Simulation summary

Calculations on a cluster of 6 Ta atoms on the bare ZrN(100) surface (lowest in energy among the heaped or upright isomers) with r2SCAN+rVV10 (remark: the program warned about an electronic state) yield a shortest Ta-Ta internuclear distance in the cluster of 2.54 Å, a d_min to surface N of 2.09 Å, a qB(cluster) of 0.01 e, a cluster-projected net spin moment, Hirshfeld scheme of 1.4 μB and an adhesion energy relative to the free cluster frozen in its supported geometry (positive = bound) of 13.88 eV.

Calculations on Ta_5 on β-Si3N4(10-10) (4.5 NH2 nm⁻² and 4.5 NH nm⁻²) (energetically best arrangement flat on the substrate) with r2SCAN+rVV10 (remark: may include a change of the surface itself; the flat form may be barely stable, or a saddle; the flat form isn't level) yield a shortest Ta-Ta internuclear distance in the cluster of 2.40 Å, a d_min to surface H of 2.20 Å, a qB(cluster) of 0.33 e, a cluster-projected net spin moment, Hirshfeld scheme of 2.6 μB and an adhesion energy relative to the free cluster frozen in its supported geometry (positive = bound) of 3.59 eV.